crystal, symmetry, theory, enthalpy of formation [eV/atom]
SrH2Br4, I-42d, r2SCAN+rVV10, -1.14
CaSiB, P-6m2, DFT (r2SCAN), -0.43
Ca2La3Pt2, C2/m, DFT (r2SCAN), -0.75
cubic ScFe₂₂B₆, Fm3̄m, DFT (r2SCAN), -0.13
tetragonal LaCu₃Zn, I4mm, DFT (r2SCAN), -0.17
RbScCr2O8, Pnma, DFT (r2SCAN), -2.37
monoclinic Ge₃As₂P, C2/m, r2SCAN+rVV10, -0.04
orthorhombic Sc₆Co₂Cu, Immm, DFT (r2SCAN), -0.15